Calculated properties

TiSiO4 (space group P2) / PBEsol / E_f -3.0 eV atom⁻¹